First-principles data

We ran r²SCAN+rVV10 on RbLiCrO4 (P31c) and found that its computed largest E_g near the Fermi energy is 3.260 eV and its computed gap between the highest occupied and lowest unoccupied levels is 3.260 eV. We ran HISS on B substituting for Al (site 2 of 4) in In3GaAl4P8 (P3m1) (1 in 12) and found that its computed largest E_g near the Fermi energy is 1.921 eV and its computed gap between the highest occupied and lowest unoccupied levels is 1.921 eV.